DFT results

PBE run on ZnGeO3 (C2/c), +3.6% uniaxial strain along [001] finished: ΔE vs. the undeformed cell = 2.624 meV/atom, uniaxial stress (tension positive) = 1.552 GPa